Computed values

[Ti(C2H3O2)(H2O)5]²⁺ complex in water, pentagonal bipyramidal, doublet, ligand bound by 2 carboxyl O; ligand, in any protonation state: acetate
functional: B3LYP-D4/C-PCM with no outer waters
titanium–carboxyl oxygen bond length: 2.131 Å
shortest Ti–O(aqua) bond length: 2.087 Å
longest Ti–O(H2O) bond: 2.161 Å